First-principles data

* alpha-cristobalite SiO2 (101) surface carrying 4.9 × 10¹⁴ single silanols/cm², band of the Si-O stretch of OH bonded to Hf and Si (one mode per cell) at the reacting site before the step O-HfCl3* + N2H4 → O-HfCl2(NHNH2)* + HCl (earlier: HfCl4 binds at O-H and loses Cl as HCl), in-plane cell area of 1.6 nm²: rev-vdW-DF2 mean length of the bonds involved in the stretch 1.688 angstrom